Calculated properties

formula, space group, method, result
triclinic K2H2C(OH)2, "P-1, no. 2", HSE06, computed energy gap 4.89 eV
trigonal CuScHf2N4, "P-3m1, no. 164", r2SCAN, bulk modulus B 209 GPa
trigonal Ca3Ga3SbSi2O14, "P321, no. 150", r2SCAN, average volume per atom 12.3 Å³ per atom
monoclinic TiAs2O7, "C2/c, no. 15", r2SCAN, bulk modulus B 92 GPa